Crystal & System & Functional & Remark & Result \\
\hline
amorphous InGaZnO4 of low density (5.53 g/cm³) & Zn atom (bonded to 4 O at 1.94 to 2.09 Å), defect-free, quenched sample 3 & DFT (r2SCAN) & such values missed their lab check; a learned potential made the glass & C_Q (e²qQ/h) of ⁶⁷Zn 20.5 MHz; EFG asymmetry parameter η 0.60 \\
amorphous Ga-Zn mixed oxide with a molar Ga-to-Zn ratio of 1:5 & Zn atom (bonded to 4 O; 3.84 Å from the defect) (the lower in coupling of 2 such) at an O vacancy holding two H (charge +2; as one H on metal and a hydroxyl; the missing O was bonded to 4 Zn; nearest metals Zn at 2.1 Å, Zn at 2.2 Å, Zn at 2.3 Å, Zn at 2.8 Å and Zn at 3.7 Å) & HSE06 on r2SCAN geometries & such values missed their lab check; a learned potential made the glass & C_Q (e²qQ/h) of ⁶⁷Zn -27.6 MHz \\
amorphous In-Ga-Zn oxide (In:Ga:Zn = 1:1:2) & Zn atom (bonded to 3 O; to 4 O without the defect; 2.19 Å from the defect) at an O vacancy (charge 0; the missing O was bonded to 1 In and 2 Zn; nearest metals In at 1.8 Å, Zn at 1.8 Å, Zn at 2.2 Å, Zn at 2.8 Å and In at 3.4 Å) & DFT (r2SCAN) & such values missed their lab check; a learned potential made the glass & C_Q (e²qQ/h) of ⁶⁷Zn 21.9 MHz; EFG asymmetry parameter η 0.56 \\
amorphous indium gallium zinc oxide with an atomic ratio of In:Ga:Zn = 4:2:3 & Zn atom (bonded to 4 O; 3.03 Å from the defect) at an O vacancy holding one H (charge +1; as H on metal; the missing O was bonded to 1 In, 1 Ga and 1 Zn; nearest metals Ga at 1.9 Å, Zn at 2.3 Å, In at 2.6 Å, Zn at 3.0 Å and In at 3.5 Å) & LAK on r2SCAN geometries & such values missed their lab check; a learned potential made the glass & C_Q (e²qQ/h) of ⁶⁷Zn 52.3 MHz \\
amorphous In-Zn mixed oxide with a molar In-to-Zn ratio of 2:1 & Zn atom (bonded to 4 O; 3.79 Å from the defect) at an O vacancy (charge +2; the missing O was bonded to 4 In; nearest metals In at 2.0 Å, In at 2.1 Å, In at 2.3 Å, In at 2.6 Å and In at 3.4 Å) & HSE06 on r2SCAN geometries & such values missed their lab check; a learned potential made the glass & C_Q (e²qQ/h) of ⁶⁷Zn 23.5 MHz \\
amorphous In-Zn mixed oxide with a molar In-to-Zn ratio of 1:3 & Zn atom (bonded to 4 O at 1.97 to 2.10 Å), sample 3, generated by quenching, no defect introduced & LAK on r2SCAN geometries & such values missed their lab check; a learned potential made the glass & C_Q (e²qQ/h) of ⁶⁷Zn 16.7 MHz \\
amorphous indium gallium zinc oxide with an atomic ratio of In:Ga:Zn = 1:2:1 & Zn atom (bonded to 3 O; to 4 O without the defect; 1.91 Å from the defect) at an O vacancy (charge 0; the missing O was bonded to 1 In, 2 Ga and 1 Zn; nearest metals Ga at 1.6 Å, In at 1.6 Å, Zn at 1.9 Å, Ga at 3.2 Å and Ga at 3.2 Å) & LAK on r2SCAN geometries & such values missed their lab check; a learned potential made the glass; includes a lasting rearrangement of the glass & C_Q (e²qQ/h) of ⁶⁷Zn 32.5 MHz \\
amorphous indium gallium zinc oxide with an atomic ratio of In:Ga:Zn = 1:1:4 & Zn atom (bonded to 5 O; 3.71 Å from the defect) at an O vacancy (charge 0; the missing O was bonded to 2 Ga and 1 Zn; nearest metals Ga at 1.4 Å, Ga at 1.6 Å, Zn at 1.7 Å, Ga at 3.1 Å and Ga at 3.5 Å) & DFT (r2SCAN) & such values missed their lab check; a learned potential made the glass & C_Q (e²qQ/h) of ⁶⁷Zn 14.1 MHz; EFG asymmetry parameter η 0.10 \\
amorphous In-Zn mixed oxide with a molar In-to-Zn ratio of 1:1 & Zn atom (bonded to 4 O; to 5 O without the defect; 2.64 Å from the defect) at an O vacancy (charge 0; the missing O was bonded to 1 In and 3 Zn; nearest metals In at 1.7 Å, Zn at 1.7 Å, Zn at 1.7 Å, Zn at 2.6 Å and Zn at 3.3 Å) & LAK on r2SCAN geometries & such values missed their lab check; a learned potential made the glass & C_Q (e²qQ/h) of ⁶⁷Zn 22.5 MHz \\